Computed values

At the r²SCAN+U level, CaCr<sub>3</sub>(BO<sub>3</sub>)<sub>4</sub> [R32, #155] shows a ⟨q<sub>Bader</sub>⟩(Ca) of 1.65 e, a ⟨q<sub>Bader</sub>⟩(Cr) of 2.02 e, a ⟨q<sub>Bader</sub>⟩(B) of 2.42 e and a ⟨q<sub>Bader</sub>⟩(O) of -1.45 e. At the r2SCAN meta-GGA level, GaCmO<sub>3</sub> [Pnma, #62] shows a total magnetization of 0.00 μB per formula unit. According to HSE06 hybrid DFT, CsSeCN [Pnma] has a calculated band-gap energy of 4.93 eV. According to r²SCAN+rVV10, La<sub>2</sub>YAs<sub>3</sub> [I4/mmm, #139] has a wavelength of the reflectance dip of 520 nm and a R at the reflectance dip of 32 %. At the r2SCAN meta-GGA level, Zn<sub>5</sub>Ga<sub>7</sub> [C2/m, #12] shows a real relative permittivity (n² − k²) at 633 nm of -40 and an imaginary part of the dielectric constant at a wavelength of 633 nm of 32. At the r²SCAN+rVV10 level, C<sub>9</sub>H<sub>11</sub>Cl<sub>2</sub>NO<sub>2</sub> [C2/m, #12] shows an energy offset between the first and second valence bands of 0.00 eV. At the r²SCAN shifted to the HSE06 gap + spin-orbit coupling level, PbAl2GeO6 [C2/c] shows a long-wavelength refractive index of 1.83, an ε<sub>∞</sub> of 3.35, an index of refraction at 589 nm of 1.87, an optical birefringence (λ → ∞) of 0.074, an optical anisotropy Δn (589 nm) of 0.079 and a constringence of 29. According to r²SCAN+rVV10, SrBi<sub>2</sub>Te<sub>4</sub> [Cmcm, #63] has a principal component of the electric field gradient at the strontium site of 4.69 ×10²¹ V/m², a η of the EFG at Sr of 0.36, an abs(C<sub>Q</sub>) for Sr of 34.6 MHz, a max. NQR freq. (Sr) of 5.70 MHz, a principal component of the electric field gradient at the bismuth site of -11.7 ×10²¹ V/m² and a η of the EFG at Bi of 0.15. According to r²SCAN+rVV10, C<sub>5</sub>H<sub>8</sub>NO<sub>8</sub>PSr<sub>2</sub> [P-1, #2] has an electron effective mass m* of 4.10 mₑ. According to r2SCAN meta-GGA, MnIrGe [P-62m, #189] has an unsigned on-site spin magnetic moment (Mn, w/ SOC) of 3.93 μB, an unsigned on-site spin magnetic moment (Ir, w/ SOC) of 0.17 μB and a net spin moment with SOC of 4.03 μB per formula unit. At the r²SCAN shifted to the HSE06 gap + spin-orbit coupling level, BaPb<sub>3</sub>Br<sub>4</sub>F<sub>4</sub> [P4mm, #99] shows a n<sub>⊥c</sub> (λ = 589 nm) of 2.27 and a refractive index n<sub>c</sub> at 589 nm of 2.12. At the r²SCAN shifted to the HSE06 gap level, InPuF<sub>6</sub> [Fm-3m, #225] shows a photon energy hν at the 10 per micron onset of direct absorption of 6.76 eV, an α<sub>direct</sub> at λ = 589 nm of 0.00 per μm and a η<sub>max</sub> of an ideal 0.5 μm thick solar cell (direct transitions only) of 0.2 %. According to r2SCAN meta-GGA, Ta<sub>2</sub>AlB [P6<sub>3</sub>/mmc, #194] has a wavelength of the reflectance dip of 450 nm and a R at the reflectance dip of 39 %. According to r2SCAN meta-GGA, LaPd<sub>2</sub>GeP [I4mm, #107] has a volume-normalized absorption cross section of a small nanosphere in water (400–700 nm) of 18 μm²/μm³ and a volume-normalized absorption cross section of a small nanosphere in water (700–1350 nm) of 8.3 μm²/μm³. At the HSE06 hybrid DFT level, YAgTe<sub>2</sub> [Amm2, #38] shows a calculated E<sub>g</sub>^SOC of 0.00 eV. According to r2SCAN meta-GGA, Zn<sub>2</sub>TaN<sub>3</sub> [Cmc2<sub>1</sub>, #36] has an electron mass parallel to the c-axis of 0.46 mₑ, a m<sub>e</sub>* along a of 1.2 mₑ and an effective mass of electrons along the crystallographic b axis of 1.3 mₑ.